Calculated properties

At the r²SCAN+rVV10//rev-vdW-DF2 level, the reaction Ru(C2H5)Cp(CO)2(g) + 2 HCHO(g) → Ru(s) + 7/2 C2H2(g) + 4 CO(g) + 7/2 H2(g) (remark: this method missed its lab check, putting depositions too far uphill) shows a reaction energy without zero-point or thermal corrections of 11.71 eV, a free energy of reaction, ΔGr, at 200 °C and a partial pressure of 1 bar for each gas of 5.13 eV, a free energy of reaction, ΔGr, at 300 °C and a partial pressure of 1 bar for each gas of 3.98 eV and a free energy of reaction, ΔGr, at 400 °C and a partial pressure of 1 bar for each gas of 2.83 eV.
According to DFT (r2SCAN), normal O site near the interface of an amorphous HfO2 film on amorphous InGa3Zn2O8 (2.0 Å into the amorphous HfO2 from interface 1, total charge +1, reaction: O-H → H on another O, sought towards the channel's middle) (remark: one path at one site in one model; the reactants have a lower arrangement; the products have a lower arrangement; only H's modes are counted; not checked against measurements) has a ZPE(TS) − ZPE(initial state), H isotope of -0.131 eV, a ΔZPE of the forward barrier for D of -0.093 eV, a ΔZPE of the reverse barrier with hydrogen of -0.141 eV, a zero-point shift of the backward barrier, ²H of -0.100 eV, a zero-point energy contribution to ΔE of reaction, with hydrogen of 0.009 eV and a zero-point energy contribution to ΔE of reaction, with deuterium of 0.007 eV.
At the r²SCAN+rVV10 level, HfO2:Al,Si (antipolar Pbca, Al = 6.25% of cations, Si = 3.12% of cations, compensating V_O = 1.56% of O sites) (no applied stress, one SQS realization with cell contents Hf29Al2SiO63) shows an effective coordination number around O of 3.2 and a mean bond length around O of 2.084 Å.
At the r²SCAN on HSE06 geometries level, a Cr(Si) center in beta-silicon nitride (charge +1, spin 1/2, about Cs symmetry, nucleus: Cr with 4 N at 1.77 to 1.79 Å, part of the defect and with the most spin) shows a local spin population from Voronoi analysis of 1.113 electrons.
At the B2GP-PLYP-D3(BJ)//ωB97X-D3(BJ) level, the gas-phase ion-pair formation e⁻ + ScMe3 → ScMe2⁺ + CH3⁻ + e⁻ (remark: not checked against measurements) shows a thermochemical threshold Eth(0 K) of 8.97 eV.
At the r²SCAN+rVV10 level, a ferroelectric o-phase (Pca21) Hf0.5Zr0.5O2 (001) layer between two grounded Ta-terminated TaN (111) contacts (6 cation layers, ordered alloy, rock-salt TaN strained to match the film, abrupt interfaces, single domain, polarization referenced to cubic fluorite) (remark: not checked against measurements) shows a bulk-averaged out-of-plane polar cation–anion offset Δz_bulk of 0.29 Å.
At the r²SCAN+rVV10 level, anatase TiO2 co-doped with 1 Sr substituting for Ti and 2 interstitial H per 16 formula units (most stable arrangement identified, C2 cell fully relaxed at 0 GPa) (remark: not checked against measurements) shows an effective number of nearest neighbors around Sr of 6, a maximum deviation of strontium from its ideal crystallographic position of 0.01 Å, a maximum deviation of oxygen from its ideal crystallographic position of 0.87 Å, a mean bond distance around H of 0.970 Å, a shortest nearest-neighbour bond length at H sites of 0.970 Å and an effective number of nearest neighbors around H of 1.
At the PBE0-D3(BJ) level, the gas-phase reaction AlH2(NHtBu) → AlH2(NH2) + Me2C=CH2 (remark: not checked against measurements) shows an enthalpy of activation at 298 K (one step) of 298.0 kJ mol⁻¹ and a one-step entropy change on activation at 298 K and 1 bar of 3 J/(mol K).